Computed values

Crystal  Symmetry  Case  Theory  Remark  Result
Ga2O3 with an amorphous structure  -  O atom (bonded to 3 Ga; 3.01 Å from the defect) at interstitial H (charge -1; as a hydroxyl; nearest metals Ga at 2.3 Å, Ga at 2.3 Å, Ga at 2.4 Å, Ga at 2.5 Å and Ga at 2.9 Å)  HSE06 on r²SCAN geometries  such values missed their lab check; a learned potential made the glass; metals trap two of the electrons; includes a lasting rearrangement of the glass  C_Q (e²qQ/h) of ¹⁷O 6.21 MHz
TiSi2  Fddd, orthorhombic  scandium diffusion by exchange with a vacancy, replacing titanium, with a titanium-site vacancy as its partner, axes labelled in order of increasing length a, b, c  r²SCAN  -  Bader atomic charge of scandium in the transition-state configuration 1.38 e; transition-state scandium magnetic moment 0 μ_B; transition-state relaxation volume 12.2 Å3; closest Sc-Si contact in the saddle-point configuration 2.60 Å; closest Sc-Ti contact in the saddle-point configuration 3.18 Å
gas-phase protolysis WH2Cp2 + (CH3)2NNH2 → WH(CH3N(CH3)NH)Cp2 + H2  -  -  transition-state theory with Eckart tunneling on PW6B95-D3(BJ)//ωB97X-D3(BJ)  the same calculation in ωB97M-V missed its lab check on rates  log10 rate constant (cm3 molecule-1 s-1, 100 °C, high-P limit) -51.6; log10 rate constant (cm3 molecule-1 s-1, 200 °C, high-P limit) -43.9; log10 rate constant (cm3 molecule-1 s-1, 300 °C, high-P limit) -38.8; log10 rate constant (cm3 molecule-1 s-1, 400 °C, high-P limit) -35.3
theta-Al2O3  C2/m  vacancy of O next to a vacancy of O, charge +1, spin 1/2, on the O site with 3 Al at a mean 1.83 Å and the O site with 3 Al at a mean 1.79 Å, about C1 symmetry, nucleus: O with 4 Al at 1.84 to 1.99 Å, 4.19 Å from the atom with the most spin  HSE06  this charge is never the stable one  Np↑ − Np↓ in the atom's PAW sphere 0.016 electrons
reaction of [In(C3H4N2)2(H2O)4]³⁺ with C3H4N2 in water to yield [In(C3H4N2)3(H2O)3]³⁺ and H2O  -  ligand, in any protonation state: imidazole  ωB97M-V/SMD//B3LYP-D4 with no outer waters  this method missed its lab check; the method's mean absolute error on like measurements is 9.3 log units  decadic logarithm of the complexation constant at 25 °C 5.7; standard Gibbs free energy of reaction at 25 °C -32.3 kJ/mol
bare Nb(110)  -  ordered monolayer of the phosphonic acid C8H19O3P (R-PO(OH)2 → RPO3H* + ½ H2, R = octyl), 3.72 molecules per nm², 2 per cell  rev-vdW-DF2  not checked against measurements  grafting energy per molecule from the vapour onto the ungrafted surface (favourable when negative) -3.70 eV; area-normalized reaction energy with respect to the uncoated substrate and the vapor (negative values favorable) -13.8 eV/nm²; bare-surface work function Φ0 4.69 eV
baddeleyite (ZrO2)  -  Mg_Zr–Ti_Zr, most stable geometry for each charge state  HSE06  not checked against measurements  lowest eigenvalue of the elastic dipole tensor in charge state -2, with the Fermi level at the VBM (positive for lattice expansion) -11.0 eV; second-largest principal value of the elastic dipole tensor Pij at q = -2 with the Fermi level at the valence band edge (positive sign for expansion) -7.5 eV; maximum eigenvalue of the elastic dipole tensor Pij for q = -2 and EF = E_VBM (positive = expansive) -0.7 eV
Ru  P6_3/mmc, hexagonal  interstitial-substitutional O-P pair (P on the Ru site), supercell: 96 sites, separation: 1.67 Å, shared host neighbors: none, Ru neighbors of O: 4  RPBE on rescaled r²SCAN geometries  not checked against measurements  binding energy Eb (positive values indicate an attractive interaction) 1.233 eV